Calculated properties

HSE06 hybrid DFT predicts that SrRh<sub>2</sub>Zn(10-10) surface (space group R-3m) (d<sub>slab</sub> = 7.6 Å) has a N(E) within ~0.2 eV of E<sub>F</sub> of 0.508 states/eV per atom.
TM gives a neutral Ga-on-Si antisite (site 2 of 3) in Sr2Pt3GaSi4 (space group P-4m2) (30-atom cell) a N(E) within ~0.4 eV of E<sub>F</sub> of 0.388 states/eV per atom.
GGA-PBEsol gives Fe2Ni5 (space group R-3m) a net spin moment of 1.14 μB per atom.
r2SCAN meta-GGA gives a neutral Pb antisite on the Y site (8-fold site) in Y<sub>5</sub>NiPb<sub>3</sub> (space group P6<sub>3</sub>/mcm) (36 atoms per supercell) an average outward movement of the atoms coordinating the defect site of 0.034 angstrom and a displacement d<sub>max</sub> of the most displaced host atom of 0.132 angstrom.